First-principles data

Q: What does HSE06 give for interstitial F next to interstitial F in bixbyite In2O3 (Ia-3) (charge -1, spin 1/2, about C1 symmetry, nucleus: In with 6 O at 2.07 to 2.21 Å, 2.13 Å from the atom with the most spin)?
A: The indium-115 quadrupole coupling constant eQV_zz/h is 179 MHz, the nuclear quadrupole coupling asymmetry η is 0.58, the local spin population from Voronoi analysis is -0.005 electrons, the local s-channel spin population (PAW-sphere projection) is -0.004 electrons and the N_p↑ − N_p↓ in the atom's PAW sphere is -0.006 electrons.